D022 TaAl3 (I4/mmm), In substituting for Al (site 2 of 2), 1 in 27 by r2SCAN+SOC => energy of substitution 1.08 eV
monoclinic Hf1 S1 Te1 (P2_1/m), Br substitutional on S, 1/8 substitution by rVV10 => energy of substitution 0.45 eV
hexagonal Mo1 Se1 Te3 W1 (P-6m2), Nb substitutional on W (next to 6 Te), 1/6 substitution by r2SCAN+rVV10 => energy of substitution -1.11 eV
monoclinic Nb1 Ni1 Te5 (P2_1/m), Zn substitutional on Ni, 1/4 substitution by DFT (r2SCAN) (remark: doubtful: it includes the strain energy of another functional's geometry) => energy of substitution 0.59 eV